Calculated properties

GaNiSc (Imma, no. 74)
functional: SevenNet-l3i5 (machine-learned potential)
shear modulus (Hill average): 47.07 GPa
Young's modulus (Hill average): 124.6 GPa
highest zone-centre vibration of the computed cell: 314.1 cm⁻¹
Poisson's ratio (Hill average): 0.324
longitudinal speed of sound in a polycrystal: 5.393 km/s
transverse speed of sound in a polycrystal: 2.753 km/s